Calculated properties

zinc-blende gallium arsenide (temperature: 300) was studied in Boltzmann equation in the hybrid HSE06, where its orientation-averaged phonon thermal conductivity at 300 K calculated with the HSE06 hybrid functional equals 45.1 W/m-K, its phonon thermal conductivity κ_ph in the direction where it is lowest, from the Boltzmann equation with HSE06 at 300 K equals 45.07 W/m-K, its HSE06 Boltzmann-transport lattice thermal conductivity anisotropy (highest/lowest direction) at 300 K equals 1.00, its HSE06-BTE average phonon linewidth normalized by frequency at 300 K equals 0.48 % and its κ_C/(κ_P + κ_C) at 300 K (phonon BTE, HSE06) equals 0.29 %. As measured, GaAs (F-43m) has a thermal conductivity of 46 W/(m K) (typical value).
tetragonal BeB2S4 [I-4, No. 82] (temperature: 300) was studied in Boltzmann equation in the hybrid HSE06, where its orientation-averaged phonon thermal conductivity at 300 K calculated with the HSE06 hybrid functional equals 63.2 W/m-K, its phonon thermal conductivity κ_ph in the direction where it is lowest, from the Boltzmann equation with HSE06 at 300 K equals 56.17 W/m-K, its HSE06 Boltzmann-transport lattice thermal conductivity anisotropy (highest/lowest direction) at 300 K equals 1.37, its HSE06-BTE average phonon linewidth normalized by frequency at 300 K equals 0.34 % and its κ_C/(κ_P + κ_C) at 300 K (phonon BTE, HSE06) equals 0.18 %.